At the r2SCAN on HSE06 geometries level, Sc on Ga's site next to interstitial N in wurtzite GaN (P63mc) (charge 0, spin 1/2, about C1 symmetry, nucleus: Ga with 4 N at 1.92 to 1.94 Å, 2.75 Å from the atom with the most spin) shows a CQ(⁶⁹Ga) of 19.5 MHz and an atomic spin population (Voronoi partitioning) of 0.029 electrons.
At the PBEsol on HSE06 geometries level, Ti_Ga in β-gallium sesquioxide (charge 0, spin 1/2, on the Ga site with 6 O at a mean 2.00 Å, about Cs symmetry, nucleus: Ga with 4 O at 1.82 to 1.86 Å, 3.32 Å from the atom with the most spin, mean of 2 alike) shows a CQ(⁶⁹Ga) of 14.1 MHz and an atomic spin population (Voronoi partitioning) of 0.002 electrons.